Calculated properties

At the PBE level, a neutral Ru monovacancy (V(Ru)) in marcasite-type RuAs2 in #58 (24-atom cell) shows a calculated energy separation between the highest filled and lowest empty states of 0.000 eV.

At the PBEsol level, Sb substituting for Ge in Ge in P-3m1 (1 in 36) shows a calculated energy separation between the highest filled and lowest empty states of 0.000 eV.

According to PBEsol, Ge on the P site (Ge(P)) (next to 1 Ga and 3 In) in InGaP2 in #160 (25% Ge) has a calculated energy separation between the highest filled and lowest empty states of 0.000 eV.

At the LDA+U level, Fe on the Ni site (Fe(Ni)) in ilmenite NiTiO3 (12.5% Fe) (remark: not the ground state) shows a calculated energy separation between the highest filled and lowest empty states of 1.583 eV.

At the HSE06 level, a neutral W monovacancy (V(W)) in 2H-WS2 (24-atom cell) shows a calculated energy separation between the highest filled and lowest empty states of 0.123 eV.

At the PBE+D3(BJ) level, a neutral S monovacancy (V(S)) (site 2 of 4) in Hf3ZrS8 in #164 (36-atom cell) shows a calculated energy separation between the highest filled and lowest empty states of 0.000 eV.

According to HSE06, Br substituting for Te in Mg2TeSe in P-4m2 (1 in 8) has a calculated energy separation between the highest filled and lowest empty states of 0.000 eV, a M_tot per cell of 1 Bohr magnetons and a largest local spin magnetic moment μ_spin of 0.013 Bohr magnetons.

At the LDA level, Y on the Sr site (Y(Sr)) in SrH2 in #225 (1 in 16) shows a calculated energy separation between the highest filled and lowest empty states of 0.000 eV.

At the r2SCAN+D3(BJ) level, Sb on the Te site (Sb(Te)) (site 2 of 2) in Mo2SSe2Te in #156 (1 in 6) shows a calculated energy separation between the highest filled and lowest empty states of 0.000 eV.

At the HSE06 level, a neutral W monovacancy (V(W)) in WMoS2Te2 in #187 (24-atom cell) (remark: doubtful: the moment doesn't fit the electron count, so bands are partly filled on this k-mesh) shows a calculated energy separation between the highest filled and lowest empty states of 0.000 eV, a M_tot per cell of 1 Bohr magnetons and a largest local spin magnetic moment μ_spin of 0.077 Bohr magnetons.

At the HSE06 level, Bi on the Se site (Bi(Se)) in MgCd2SeTe2 in #156 (1 in 4) shows a calculated energy separation between the highest filled and lowest empty states of 0.540 eV, a M_tot per cell of 1 Bohr magnetons and a largest local spin magnetic moment μ_spin of 0.319 Bohr magnetons.

According to optB88-vdW, the neutral Te self-interstitial (Te(i)) in ZrSiTe in #129 (24-atom cell) has a calculated energy separation between the highest filled and lowest empty states of 0.000 eV.

At the r2SCAN level, a neutral F vacancy in Sc3C2F in P-3m1 (24-atom cell) shows a calculated energy separation between the highest filled and lowest empty states of 0.157 eV.

According to r2SCAN, Bi on the Te site (Bi(Te)) (site 3 of 6) in Hg2ZnTe3 in #1 (1 in 12) has a calculated energy separation between the highest filled and lowest empty states of 0.000 eV.

According to PBE, Mn substituting for Al (site 1 of 2) in InGa3Al2N6 in Cm (16.7% Mn) has a calculated energy separation between the highest filled and lowest empty states of 0.271 eV.

At the HSE06 level, a neutral As monovacancy (V(As)) (site 8 of 10) in InGaAl8As10 in #1 (40-atom cell) shows a calculated energy separation between the highest filled and lowest empty states of 0.000 eV.